Simulation summary

1. Ca4Al3CrSiBO14 (P1): HSE06, on the structure from r2SCAN+U, of the electrons alone, at long wavelengths birefringence 0.016, refractive index 1.722
2. VGaO₄ (Pc): r2SCAN, of the electrons alone, at long wavelengths birefringence 0.013, refractive index 1.682
3. B2P2O7F2 (C2): r2SCAN, of the electrons alone, at long wavelengths birefringence 0.049, refractive index 1.520
4. Nb₃YO₆ (P6₃22): r2SCAN, of the electrons alone, at long wavelengths birefringence 1.128, refractive index 2.883